Computed values

- Al on Si's site with added H near the interface of nitrided SiO2 on the polar faces of 4H-SiC, 5.8 Å deep on the 4H-SiC side of interface 1, nitrided SiO<sub>2</sub>/Si-face 4H-SiC(0001): HSE (remark: one site in one model; this method missed its lab check) isotropic hyperfine constant a<sub>iso</sub> for C-13 on the atom carrying the most spin, charge state +1 28.8 MHz